Calculated properties

* clean InP(110) surface after uptake of 5.4 F atoms/nm², reaction F(g) → F(surface), 1.47 nm² surface cell: RPBE//r2SCAN+rVV10 (remark: r2SCAN+rVV10 missed its lab check on metals; a rebuilt layer, which a real surface needn't reach) mean reaction energy (from zero up to this coverage) -3.99 eV
* AlN (wurtzite), Ca content 12.5% and Hf content 12.5% of cation sites, zero stress, single Al₃₆Ca₆Hf₆N₄₈ SQS, homogeneous polarization switching via the nonpolar h-BN-like phase: DFT-LDA (remark: the same calculation in r2SCAN+rVV10 missed its lab check; real films switch at far lower fields) intrinsic coercive field from the path's steepest slope (forward) 16.8 MV/cm, intrinsic coercive field from the path's steepest slope (backward) 15.4 MV/cm
* H diffusion into the Si-terminated C54-TiSi₂(111) surface, axes a < b < c, 1.5 H atoms/nm², from its most stable site on the surface to that up to 2.15 Å deep, no tunneling: rev-vdW-DF2 + harmonic transition-state theory (remark: not checked against measurements; the clean surface is partly reconstructed) log10 of the rate constant in s⁻¹ (200 °C) 5.4, log10 of the rate constant in s⁻¹ (300 °C) 6.7, log10 of the rate constant in s⁻¹ (400 °C) 7.7
* NiAl(110) (clean surface), Si atom (bonded to 2 Ni and Al of the surface) of reacted SiI4 (split into Si (on Al and Ni) and 4 × I (on Al and Ni)), adsorbed at an areal density of 1.08/nm²: RPBE ΔSCF on r2SCAN+rVV10 geometries (remark: not checked against measurements; other products may be lower) core-level Si 2p3/2 binding-energy shift (relative to Si bonded to 4 I in gaseous SiI4, after adding the adsorbate-free surface's work function) -5.17 eV